When tetragonal Li₂BaSe₂ (I4/mmm, #139) is calculated with r2SCAN, the formation energy is -1.80 eV per atom. When tetragonal Ta₄GeSi (I422, #97) is calculated with LDA, the formation energy is -0.45 eV per atom. We ran GAM on SrPd2Pt2Ag (Imm2) and found that its formation energy is -0.29 eV per atom. We ran r2SCAN on orthorhombic AgBiSF₂ (Cmcm, #63) and found that its formation energy is -1.47 eV per atom. When orthorhombic Ba₂Mg₂SeS₃ (Pmm2, #25) is calculated with PET-MAD-S 1.6 (machine-learned potential), the formation energy is -2.06 eV per atom. We ran PBEsol on tetragonal MgIn₂Se₄ (I4̄2m, #121) and found that its formation energy is -0.71 eV per atom. When triclinic In₂TiAlSb₂P₂ (P1, #1) is calculated with r2SCAN+rVV10 (remark: doubtful: it includes the strain energy of another functional's geometry), the formation energy is -0.27 eV per atom. When Ga3B2Sb5 (R3m) is calculated with optB86b-vdW (remark: doubtful: it includes the strain energy of another functional's geometry), the formation energy is 0.23 eV per atom. We ran PBEsol on orthorhombic Ge₃Si₇ (Imm2, #44) and found that its formation energy is 0.01 eV per atom. When VSn3Se8 (P2/m) is calculated with LDA (remark: doubtful: it includes the strain energy of another functional's geometry), the formation energy is -0.36 eV per atom. We ran BEEF-vdW on monoclinic Cd₂HgZnTeSe₂S (Pm, #6) and found that its formation energy is -0.46 eV per atom. We ran HSE06 on tetragonal CaRu₂Ge₂ (I4/mmm, #139) and found that its formation energy is -0.61 eV per atom. We ran PET-OMAD-S (machine-learned potential) on orthorhombic Cd₂HgZnTe₄ (Amm2, #38) and found that its formation energy is -0.31 eV per atom. As measured, ReSi (P213) has a formation enthalpy of -10.2 kcal/mol (cubic). When cubic ReSi (P2₁3, #198) is calculated with r2SCAN, the formation energy is -0.29 eV per atom. We ran LDA on rhombohedral NiCo₃GeSi₃ (R3, #146) (remark: doubtful: it includes the strain energy of another functional's geometry) and found that its formation energy is -0.60 eV per atom. We ran r2SCAN+D4 on monoclinic ZnCd₂HgS₃Se (Pm, #6) and found that its formation energy is -0.70 eV per atom. We ran r2SCAN on tetragonal Hf₃VC₂N₂ (P4mm, #99) and found that its formation energy is -1.35 eV per atom. When SnPb6Si (P3m1) is calculated with rSCAN (remark: doubtful: it includes the strain energy of another functional's geometry), the formation energy is 0.27 eV per atom. We ran r2SCAN+D3(BJ) on trigonal Sc₂H₂ClBr₃ (P3m1, #156) and found that its formation energy is -1.73 eV per atom. When trigonal ZnPb₂Se₃ (P3̄m1, #164) is calculated with vdW-DF-C09, the formation energy is -0.52 eV per atom. When cubic Ba₃GaO (Pm3̄m, #221) is calculated with PBEsol, the formation energy is -1.20 eV per atom. We ran PET-OMat-S (machine-learned potential) on rhombohedral Rb₄STe (R3̄m, #166) and found that its formation energy is -1.00 eV per atom. We ran LDA on MoSbAs (Cmc21) and found that its formation energy is -0.01 eV per atom. When orthorhombic Ta₃As₅ (Cmcm, #63) is calculated with rev-vdW-DF2 (remark: doubtful: it includes the strain energy of another functional's geometry), the formation energy is -0.09 eV per atom. When defect chalcopyrite ZnAl₂Se₄ is calculated with LDA, the formation energy is -0.80 eV per atom. When orthorhombic LaNiIn₂Si (Imm2, #44) is calculated with MACE-MPA-0 (machine-learned potential), the formation energy is -0.35 eV per atom. When orthorhombic Li₂HgSiS₂Se₂ (Fmm2, #42) is calculated with r2SCAN, the formation energy is -0.92 eV per atom. When HfInSe2 (R-3m) is calculated with RPA@r2SCAN, the formation energy is -1.01 eV per atom. When MgAl2GeN4 (I-42m) is calculated with r2SCAN, the formation energy is -1.20 eV per atom. When monoclinic MgOCl (C2/m, #12) is calculated with RPA@r2SCAN, the formation energy is -1.98 eV per atom. We ran vdW-DF3-opt2 on tetragonal MgCd₂Sn₂Te₅ (I4̄m2, #119) and found that its formation energy is -0.30 eV per atom. We ran r2SCAN on rhombohedral NiPt₂Te₆ (R3̄, #148) and found that its formation energy is -0.37 eV per atom.